Simulation summary

With r2SCAN+U, we obtain for orthorhombic HoCuO3 (No. 62) (remark: 4f moments left out) a net magnetization of 0.00 Bohr magnetons per atom.